First-principles data

crystal	space group	functional	bulk resistivity times mean free path along the axis where the product is largest [×10⁻¹⁶ Ω m²]
orthorhombic intermetallic CuZn	No. 62	r2SCAN meta-GGA	8.26
tetragonal intermetallic Ru2TaIn	No. 123	r2SCAN meta-GGA	134